DFT results

According to r2SCAN-D4//ωB97X-D3(BJ), the reaction BHI2(g) → BI2(g) + H(g) (remark: not checked against measurements) has an energy required to break the bond at T = 0 K of 4.07 eV.
At the r2SCAN-D4//ωB97X-D3(BJ) level, the gas-phase dissociation Ta(O)Me2 → Ta(O)Me + CH3 (remark: not checked against measurements) shows an energy required to break the bond at T = 0 K of 3.25 eV.
At the r2SCAN-D4//ωB97X-D3(BJ) level, the gas-phase dissociation AsMe2Ph → AsMePh + CH3 (remark: not checked against measurements) shows an energy required to break the bond at T = 0 K of 2.38 eV.
According to PBE0-D3(BJ)//ωB97X-D3(BJ), the gas-phase dissociation FeCl2(CO)2 → FeCl(CO)2 + Cl (remark: not checked against measurements; a ground state's spin is unsure) has an energy required to break the bond at T = 0 K of 3.28 eV.
At the CCSD(T)//ωB97X-D3(BJ) level, the reaction FCN(g) → CF(g) + N(g) (parent molecule: cyanogen fluoride) (remark: not checked against measurements) shows an energy required to break the bond at T = 0 K of 7.14 eV.
According to PBE0-D3(BJ)//ωB97X-D3(BJ), the gas-phase dissociation SiFClBrI → SiFClBr + I (remark: not checked against measurements) has an energy required to break the bond at T = 0 K of 3.11 eV.
At the B2GP-PLYP-D3(BJ)//ωB97X-D3(BJ) level, the gas-phase dissociation SiH2(nPr) → SiH2 + nPr (remark: not checked against measurements) shows an energy required to break the bond at T = 0 K of 2.64 eV.
At the ωB97M-V//ωB97X-D3(BJ) level, the gas-phase dissociation SeMe(NHMe) → Se(NHMe) + CH3 (remark: not checked against measurements) shows an energy required to break the bond at T = 0 K of 2.26 eV.
At the PBE0-D3(BJ)//ωB97X-D3(BJ) level, the unimolecular gas-phase decomposition of Zn(OAc) to Zn + OAc (remark: not checked against measurements) shows an energy required to break the bond at T = 0 K of 1.97 eV.
At the ωB97M-V//ωB97X-D3(BJ) level, the gas-phase dissociation SiH3(OiPr) → SiH3 + OiPr (remark: not checked against measurements) shows an energy required to break the bond at T = 0 K of 4.75 eV.
According to B2GP-PLYP-D3(BJ)//ωB97X-D3(BJ), the gas-phase dissociation GeF4(py) → GeF4 + pyridine (py: pyridine) (remark: not checked against measurements) has an energy required to break the bond at T = 0 K of 0.82 eV.
At the ωB97M-V//ωB97X-D3(BJ) level, the gas-phase dissociation BCl3(py) → BCl2(py) + Cl (py: pyridine) (remark: not checked against measurements) shows an energy required to break the bond at T = 0 K of 3.72 eV.
According to r2SCAN-D4//ωB97X-D3(BJ), the gas-phase dissociation BMe2(SMe) → BMe2 + SMe (remark: not checked against measurements) has an energy required to break the bond at T = 0 K of 4.35 eV.
At the CCSD(T)//ωB97X-D3(BJ) level, the reaction TiFCl2(g) → TiCl2(g) + F(g) (remark: not checked against measurements) shows an energy required to break the bond at T = 0 K of 6.18 eV.
According to CCSD(T)//ωB97X-D3(BJ), the gas-phase dissociation CHF2OCH3 → CHF2 + OCH3 (parent molecule: difluoromethyl methyl ether) (remark: not checked against measurements) has an energy required to break the bond at T = 0 K of 4.35 eV.
According to ωB97M-V//ωB97X-D3(BJ), the gas-phase dissociation ZnEt(nPr) → ZnEt + nPr (remark: not checked against measurements) has an energy required to break the bond at T = 0 K of 2.86 eV.
At the r2SCAN-D4//ωB97X-D3(BJ) level, the reaction AsH2(SH)(g) → AsH(SH)(g) + H(g) (remark: not checked against measurements) shows an energy required to break the bond at T = 0 K of 2.77 eV.
At the ωB97M-V//ωB97X-D3(BJ) level, the gas-phase dissociation HfBr(NMe2)3 → Hf(NMe2)3 + Br (remark: not checked against measurements) shows an energy required to break the bond at T = 0 K of 5.01 eV.
According to r2SCAN-D4//ωB97X-D3(BJ), the gas-phase dissociation Si(allyl)Me3 → SiMe3 + allyl (remark: not checked against measurements) has an energy required to break the bond at T = 0 K of 2.89 eV.
According to CCSD(T)//ωB97X-D3(BJ), the gas-phase dissociation InH2(SiMe3) → InH2 + SiMe3 (remark: not checked against measurements) has an energy required to break the bond at T = 0 K of 2.70 eV.
At the PBE0-D3(BJ)//ωB97X-D3(BJ) level, the gas-phase dissociation tBuNH2 → tBu + NH2 (parent molecule: tert-butylamine) (remark: not checked against measurements) shows an energy required to break the bond at T = 0 K of 3.40 eV.
At the r2SCAN-D4//ωB97X-D3(BJ) level, the gas-phase dissociation MgH(OiPr) → MgH + OiPr (remark: not checked against measurements) shows an energy required to break the bond at T = 0 K of 3.95 eV.
At the B2GP-PLYP-D3(BJ)//ωB97X-D3(BJ) level, the gas-phase dissociation Ru(MeCp) → Ru + MeCp (remark: not checked against measurements; an atom's spin-orbit lowering may be too small) shows an energy required to break the bond at T = 0 K of 3.41 eV.
At the B2GP-PLYP-D3(BJ)//ωB97X-D3(BJ) level, the gas-phase dissociation acnac → CH3NCCHC(O)CH3 + CH3 (parent molecule: the neutral radical of the 4-methylamino-3-penten-2-onato ligand) (remark: not checked against measurements) shows an energy required to break the bond at T = 0 K of 1.39 eV.
According to ωB97M-V//ωB97X-D3(BJ), the gas-phase diatomic CrCl dissociating to Cr + Cl (remark: not checked against measurements) has an energy required to break the bond at T = 0 K of 3.92 eV.
According to ωB97M-V//ωB97X-D3(BJ), the reaction IrFCl3(g) → IrFCl2(g) + Cl(g) (remark: not checked against measurements) has an energy required to break the bond at T = 0 K of 2.26 eV.
At the PBE0-D3(BJ)//ωB97X-D3(BJ) level, the reaction RuF2Cl2(g) → RuFCl2(g) + F(g) (remark: not checked against measurements; a ground state's spin is unsure) shows an energy required to break the bond at T = 0 K of 3.09 eV.
According to B2GP-PLYP-D3(BJ)//ωB97X-D3(BJ), the reaction ScCl2I(g) → ScCl2(g) + I(g) (remark: not checked against measurements) has an energy required to break the bond at T = 0 K of 3.90 eV.
According to ωB97M-V//ωB97X-D3(BJ), IrF2(NH2)(g) dissociating to IrF2(g) and NH2(g) (remark: not checked against measurements) has an energy required to break the bond at T = 0 K of 2.45 eV.
According to PBE0-D3(BJ)//ωB97X-D3(BJ), the gas-phase dissociation InMe2(nPr) → InMe2 + nPr (remark: not checked against measurements) has an energy required to break the bond at T = 0 K of 2.40 eV.
According to r2SCAN-D4//ωB97X-D3(BJ), the gas-phase dissociation ZrCl(OEt) → Zr(OEt) + Cl (remark: not checked against measurements; a ground state's spin is unsure) has an energy required to break the bond at T = 0 K of 5.38 eV.
According to ωB97M-V//ωB97X-D3(BJ), the gas-phase dissociation Mo(CO)3(PMe3) → Mo(CO)3 + PMe3 (remark: not checked against measurements) has an energy required to break the bond at T = 0 K of 1.71 eV.